DFT results

Ba2RhAuN in P4/mmm, no. 123 by r2SCAN+rVV10 -> main component V_zz of the EFG tensor at Ba -22.6 ×10²¹ V/m², Ba-site field-gradient asymmetry parameter 0.10, absolute value of the nuclear quadrupole coupling constant of barium 129 MHz, highest zero-field quadrupole resonance frequency of the Ba nuclei 64.6 MHz, main component V_zz of the EFG tensor at Rh -19.3 ×10²¹ V/m², Rh-site field-gradient asymmetry parameter 0.00
BaYCuS3 in Cmcm, no. 63 by r2SCAN -> main component V_zz of the EFG tensor at Cu -1.42 ×10²¹ V/m², Cu-site field-gradient asymmetry parameter 0.53, absolute value of the nuclear quadrupole coupling constant of copper 7.55 MHz, highest zero-field quadrupole resonance frequency of the Cu nuclei 3.95 MHz
SrNiIrSi2 in I-4m2, no. 119 by r2SCAN -> main component V_zz of the EFG tensor at Sr -3.75 ×10²¹ V/m², Sr-site field-gradient asymmetry parameter 0.00, absolute value of the nuclear quadrupole coupling constant of strontium 27.7 MHz, highest zero-field quadrupole resonance frequency of the Sr nuclei 4.61 MHz, main component V_zz of the EFG tensor at Ni -2.65 ×10²¹ V/m², Ni-site field-gradient asymmetry parameter 0.00
Cs3Y3ThTe8 in R-3m, no. 166 by r2SCAN+rVV10 -> main component V_zz of the EFG tensor at Cs -8.96 ×10²¹ V/m², Cs-site field-gradient asymmetry parameter 0.59, absolute value of the nuclear quadrupole coupling constant of cesium 0.743 MHz, highest zero-field quadrupole resonance frequency of the Cs nuclei 0.153 MHz, main component V_zz of the EFG tensor at Y -0.26 ×10²¹ V/m², Y-site field-gradient asymmetry parameter 0.86